Simulation summary

LAK on r2SCAN geometries gives an In atom (neighbours O at 2.04, 2.09, 2.29 and 2.44 Å; H at 1.72 Å; nearest metal Zn at 3.12 Å; 1.72 Å from the defect) at an O vacancy holding two H (charge 0; as two H on metals; the missing O was bonded to 2 In and 1 Zn; nearest metals In at 2.0 Å, Zn at 2.1 Å, In at 2.1 Å, Zn at 3.6 Å and Zn at 3.6 Å) in amorphous InGaZnO4 of low density (5.53 g/cm³) (remark: such values missed their lab check, which had only other elements; a learned potential made the glass) a ¹¹⁵In quadrupolar coupling constant C_Q of -485 MHz and an asymmetry parameter of the nuclear quadrupole interaction of 0.55.

HSE06 on r2SCAN geometries gives an In atom (bonded to 5 O; 3.66 Å from the defect) at an O vacancy holding one H (charge -1; as H on metal; the missing O was bonded to 2 In and 1 Ga; nearest metals In at 2.0 Å, In at 2.3 Å, Ga at 2.4 Å, Ga at 3.0 Å and Zn at 3.5 Å) in amorphous oxide with a metal composition of In:Ga:Zn = 3:1:2 (remark: such values missed their lab check, which had only other elements; a learned potential made the glass; metals trap two of the electrons, and in HSE06 such forms are almost never as stable as charge +1) a ¹¹⁵In quadrupolar coupling constant C_Q of -368 MHz.

r2SCAN predicts that an In atom (bonded to 5 O at 2.01 to 2.44 Å) in amorphous In-Ga oxide (In:Ga = 1:1) (defect-free, quenched sample 1) (remark: such values missed their lab check, which had only other elements; a learned potential made the glass) has a ¹¹⁵In quadrupolar coupling constant C_Q of 178 MHz and an asymmetry parameter of the nuclear quadrupole interaction of 0.89.

LAK on r2SCAN geometries gives an In atom (bonded to 4 O at 2.01 to 2.19 Å) in amorphous oxide with a metal composition of In:Ga:Zn = 2:1:1 (defect-free, melt-quenched sample 7) (remark: such values missed their lab check, which had only other elements; a learned potential made the glass) a ¹¹⁵In quadrupolar coupling constant C_Q of 344 MHz.

LAK on r2SCAN geometries predicts that an In atom (bonded to 5 O; 3.89 Å from the defect) at an O vacancy (charge +2; the missing O was bonded to 3 In and 1 Zn; nearest metals Zn at 2.1 Å, In at 2.2 Å, In at 2.3 Å, In at 2.3 Å and Ga at 3.4 Å) in amorphous oxide with a metal composition of In:Ga:Zn = 10:1:1 (remark: such values missed their lab check, which had only other elements; a learned potential made the glass) has a ¹¹⁵In quadrupolar coupling constant C_Q of -312 MHz.

r2SCAN gives an In atom (bonded to 7 O; to 6 O without the defect; 2.81 Å from the defect) at interstitial H (charge -1; as a hydroxyl; nearest metals Zn at 2.4 Å, Zn at 2.5 Å, In at 2.5 Å, In at 2.6 Å and In at 2.7 Å) in amorphous In-Zn oxide (In:Zn = 1:1) (remark: such values missed their lab check, which had only other elements; a learned potential made the glass; it may ionize in a larger cell; metals trap two of the electrons, and in HSE06 such forms are almost never as stable as charge +1; includes a lasting rearrangement of the glass) a ¹¹⁵In quadrupolar coupling constant C_Q of -126 MHz and an asymmetry parameter of the nuclear quadrupole interaction of 0.89.

r2SCAN predicts that an In atom (bonded to 5 O at 2.10 to 2.25 Å) in amorphous indium-zinc oxide (2:1 In:Zn) (defect-free, melt-quenched sample 1) (remark: such values missed their lab check, which had only other elements; a learned potential made the glass; the sign means little, as η is near 1) has a ¹¹⁵In quadrupolar coupling constant C_Q of -183 MHz and an asymmetry parameter of the nuclear quadrupole interaction of 0.94.

HSE06 on r2SCAN geometries predicts that an In atom (bonded to 5 O; 3.69 Å from the defect) at an O vacancy (charge +2; the missing O was bonded to 1 In, 1 Ga and 2 Zn; nearest metals Zn at 2.0 Å, Ga at 2.1 Å, In at 2.3 Å, Zn at 2.8 Å and Zn at 3.0 Å) in amorphous In-Ga-Zn oxide (In:Ga:Zn = 5:1:6) (remark: such values missed their lab check, which had only other elements; a learned potential made the glass) has a ¹¹⁵In quadrupolar coupling constant C_Q of 386 MHz.

r2SCAN predicts that an In atom (bonded to 6 O at 2.03 to 2.37 Å) in amorphous In-Ga-Zn oxide (In:Ga:Zn = 2:1:3) (defect-free, quenched sample 2) (remark: such values missed their lab check, which had only other elements; a learned potential made the glass) has a ¹¹⁵In quadrupolar coupling constant C_Q of -308 MHz and an asymmetry parameter of the nuclear quadrupole interaction of 0.42.

HSE06 on r2SCAN geometries gives an In atom (bonded to 5 O; 3.99 Å from the defect) at interstitial H (charge +1; as a hydroxyl; nearest metals Ga at 2.5 Å, Zn at 2.6 Å, In at 2.7 Å, In at 2.9 Å and In at 3.1 Å) in amorphous oxide with a metal composition of In:Ga:Zn = 3:1:1 (remark: such values missed their lab check, which had only other elements; a learned potential made the glass) a ¹¹⁵In quadrupolar coupling constant C_Q of 332 MHz.

HSE06 on r2SCAN geometries gives an In atom (bonded to 6 O at 2.08 to 2.47 Å) in amorphous oxide with a metal composition of In:Ga:Zn = 5:1:3 (defect-free, melt-quenched sample 1) (remark: such values missed their lab check, which had only other elements; a learned potential made the glass) a ¹¹⁵In quadrupolar coupling constant C_Q of 237 MHz.

HSE06 on r2SCAN geometries predicts that an In atom (bonded to 6 O; 3.07 Å from the defect) at interstitial H (charge +1; as a hydroxyl; nearest metals Ga at 2.4 Å, In at 2.6 Å, In at 2.9 Å, In at 2.9 Å and In at 3.1 Å) in amorphous oxide with a metal composition of In:Ga:Zn = 3:2:1 (remark: such values missed their lab check, which had only other elements; a learned potential made the glass; includes a lasting rearrangement of the glass) has a ¹¹⁵In quadrupolar coupling constant C_Q of 306 MHz.

r2SCAN predicts that an In atom (bonded to 5 O; to 6 O without the defect; 2.51 Å from the defect) at an O vacancy (charge +2; the missing O was bonded to 1 In and 2 Ga; nearest metals Ga at 2.4 Å, In at 2.5 Å, Ga at 2.9 Å, Ga at 2.9 Å and Ga at 3.3 Å) in amorphous oxide with a metal composition of In:Ga:Zn = 1:4:1 (remark: such values missed their lab check, which had only other elements; a learned potential made the glass) has a ¹¹⁵In quadrupolar coupling constant C_Q of 218 MHz and an asymmetry parameter of the nuclear quadrupole interaction of 0.29.

LAK on r2SCAN geometries gives an In atom (bonded to 4 O and 1 H; to 5 O without the defect; 1.97 Å from the defect) at an O vacancy holding two H (charge +2; as one H on metal and a hydroxyl; the missing O was bonded to 3 In; nearest metals In at 2.1 Å, In at 2.1 Å, In at 2.3 Å, In at 3.4 Å and In at 3.6 Å) in amorphous indium-zinc oxide (5:1 In:Zn) (remark: such values missed their lab check, which had only other elements; a learned potential made the glass; includes a lasting rearrangement of the glass) a ¹¹⁵In quadrupolar coupling constant C_Q of 149 MHz.

r2SCAN gives an In atom (bonded to 6 O; to 5 O without the defect; 3.02 Å from the defect) at an O vacancy (charge +2; the missing O was bonded to 3 In; nearest metals In at 2.2 Å, In at 2.9 Å, In at 3.0 Å, Zn at 3.1 Å and Ga at 3.6 Å) in amorphous oxide with a metal composition of In:Ga:Zn = 2:1:2 (remark: such values missed their lab check, which had only other elements; a learned potential made the glass) a ¹¹⁵In quadrupolar coupling constant C_Q of -309 MHz and an asymmetry parameter of the nuclear quadrupole interaction of 0.57.

r2SCAN with semicore states gives an In atom (bonded to 6 O at 2.13 to 2.64 Å) in amorphous indium-gallium oxide (1:5 In:Ga) (defect-free, melt-quenched sample 2) (remark: such values missed their lab check, which had only other elements; a learned potential made the glass) a ¹¹⁵In quadrupolar coupling constant C_Q of 332 MHz.

HSE06 on r2SCAN geometries predicts that an In atom (bonded to 6 O at 2.10 to 2.47 Å) in amorphous In-Ga-Zn oxide (In:Ga:Zn = 1:3:2) (defect-free, quenched sample 1) (remark: such values missed their lab check, which had only other elements; a learned potential made the glass; the sign means little, as η is near 1) has a ¹¹⁵In quadrupolar coupling constant C_Q of 209 MHz.

LAK on r2SCAN geometries predicts that an In atom (bonded to 6 O; 3.38 Å from the defect) at an O vacancy holding two H (charge +2; as one H on metal and a hydroxyl; the missing O was bonded to 2 In, 1 Ga and 1 Zn; nearest metals Zn at 2.0 Å, Ga at 2.1 Å, In at 2.5 Å, In at 2.9 Å and Ga at 3.2 Å) in amorphous oxide with a metal composition of In:Ga:Zn = 1:2:1 (remark: such values missed their lab check, which had only other elements; a learned potential made the glass; the sign means little, as η is near 1) has a ¹¹⁵In quadrupolar coupling constant C_Q of -153 MHz.

HSE06 on r2SCAN geometries gives an In atom (neighbours O at 2.12, 2.13, 2.27 and 2.34 Å; H at 1.69 Å; nearest metal In at 3.23 Å; 1.69 Å from the defect) at interstitial H (charge -1; as H on metal; nearest metals In at 1.7 Å, Ga at 2.3 Å, In at 3.0 Å, Ga at 3.2 Å and Ga at 3.2 Å) in amorphous In-Ga oxide (In:Ga = 3:1) (remark: such values missed their lab check, which had only other elements; a learned potential made the glass; the structure isn't a minimum in HSE06; usually not the lowest form at this charge; includes a lasting rearrangement of the glass) a ¹¹⁵In quadrupolar coupling constant C_Q of -560 MHz and an asymmetry parameter of the nuclear quadrupole interaction of 0.35.

r2SCAN predicts that an In atom (bonded to 5 O; 2.75 Å from the defect) at interstitial H (charge -1; as a hydroxyl; nearest metals Zn at 2.5 Å, In at 2.7 Å, In at 2.7 Å, In at 2.9 Å and Ga at 3.1 Å) in amorphous In-Ga-Zn oxide (In:Ga:Zn = 4:2:3) (remark: such values missed their lab check, which had only other elements; a learned potential made the glass; it may ionize in a larger cell; metals trap two of the electrons, and in HSE06 such forms are almost never as stable as charge +1) has a ¹¹⁵In quadrupolar coupling constant C_Q of 217 MHz and an asymmetry parameter of the nuclear quadrupole interaction of 0.33.

HSE06 on r2SCAN geometries gives an In atom (bonded to 6 O; to 5 O without the defect; 2.62 Å from the defect) at interstitial H (charge -1; as a hydroxyl; nearest metals In at 2.6 Å, In at 2.6 Å, In at 2.8 Å, Zn at 3.1 Å and In at 3.2 Å) in amorphous oxide with a metal composition of In:Ga:Zn = 2:2:1 (remark: such values missed their lab check, which had only other elements; a learned potential made the glass; metals trap two of the electrons, and in HSE06 such forms are almost never as stable as charge +1; includes a lasting rearrangement of the glass) a ¹¹⁵In quadrupolar coupling constant C_Q of 119 MHz.

LAK on r2SCAN geometries predicts that an In atom (bonded to 5 O at 2.08 to 2.28 Å) in amorphous oxide with a metal composition of In:Ga:Zn = 4:1:1 (defect-free, melt-quenched sample 1) (remark: such values missed their lab check, which had only other elements; a learned potential made the glass) has a ¹¹⁵In quadrupolar coupling constant C_Q of -152 MHz.

LAK on r2SCAN geometries gives an In atom (bonded to 6 O; 3.64 Å from the defect) at an O vacancy holding one H (charge -1; as H on metal; the missing O was bonded to 1 In, 2 Ga and 1 Zn; nearest metals Zn at 1.5 Å, Ga at 1.8 Å, Ga at 2.1 Å, Zn at 2.6 Å and In at 3.6 Å) in amorphous oxide with a metal composition of In:Ga:Zn = 2:3:1 (remark: such values missed their lab check, which had only other elements; a learned potential made the glass; metals trap two of the electrons, and in HSE06 such forms are almost never as stable as charge +1) a ¹¹⁵In quadrupolar coupling constant C_Q of -162 MHz.

LAK on r2SCAN geometries gives an In atom (bonded to 6 O; 3.75 Å from the defect) at an O vacancy (charge 0; the missing O was bonded to 4 In; nearest metals In at 1.8 Å, In at 2.2 Å, In at 2.9 Å, In at 3.0 Å and In at 3.1 Å) in In2O3 (amorphous) (remark: such values missed their lab check, which had only other elements; a learned potential made the glass; it may ionize in a larger cell; includes a lasting rearrangement of the glass) a ¹¹⁵In quadrupolar coupling constant C_Q of -158 MHz.